First-principles data

r2SCAN run on (100) P2Ti surface in I4/mcm finished: E_vac − EF = 5.67 eV
r2SCAN run on (331) D03 CoFe3 surface in Fm-3m finished: E_vac − EF = 4.41 eV
r2SCAN+rVV10 run on TiNb3S6 in Pmma, (001) surface finished: E_vac − EF = 4.08 eV
r2SCAN run on (110) FeMnRh2 surface in Fm-3m finished: E_vac − EF = 4.51 eV
r2SCAN run on TaNbC2 in P63/mmc, (10-12) surface finished: E_vac − EF = 4.17 eV
PBEsol run on (131) CeCu2LaNi surface in Cmcm finished: E_vac − EF = 3.24 eV
r2SCAN run on ScSnO2 in R-3m, (0001) surface finished: E_vac − EF = 2.98 eV
r2SCAN run on Pt5In3 in Cmmm, (110) surface finished: E_vac − EF = 4.66 eV
r2SCAN run on (110) N16WZr15 surface in Cmmm finished: E_vac − EF = 2.14 eV
r2SCAN run on (10-11) AlB2-type B2Ta surface in P6/mmm finished: E_vac − EF = 4.43 eV [experimental value: B2Ta (P6/mmm): work function 4.06 eV (extrapolated to 0 K from linear high-temperature dependence)]
r2SCAN run on nickeline (AsNi), (10-11)-oriented surface, no spin finished: E_vac − EF = 4.92 eV
r2SCAN+rVV10 run on (102) NbS3 surface in P2_1/m finished: E_vac − EF = 4.30 eV
r2SCAN run on MgIr2 in P63/mmc, (10-11) surface finished: E_vac − EF = 4.43 eV
r2SCAN run on (21-31) Mg2Ni3Pt surface in R-3m finished: E_vac − EF = 3.93 eV
r2SCAN run on (112) FIn2NSr6 surface in I4/mmm finished: E_vac − EF = 2.77 eV
r2SCAN run on (150) Al2Ni10Y5 surface in Imm2, no spin finished: E_vac − EF = 3.58 eV